Calculated properties

SmMn2Si2 (I4/mmm) by r2SCAN → reflectance at a wavelength of 450 nm 47 %, reflectance at a wavelength of 550 nm 50 %, reflectance at a wavelength of 633 nm 45 %, reflectance at a wavelength of 650 nm 45 %